Compound  Space group  Theory  d_min(Sc–first shell) [angstrom]  Largest Sc–ligand distance in the first coordination shell [angstrom]
ScGa4Al3N8  Pm  r2SCAN meta-GGA  2.015  2.117
YSc3Al2N6  Cm  DFT (PBE)  2.044  2.378
LuScTa2O8  P2  DFT (PBEsol)  2.095  2.185
Sc8P3I3  C2/m  DFT (PBE)  2.580  3.311
Sc2Al3B3N8  Pm  r2SCAN meta-GGA  2.006  2.278
Y2Sc3InN6  Cm  DFT (PBE)  2.253  2.379
Sc4InN5  C2/m  DFT (PBEsol)  2.186  2.269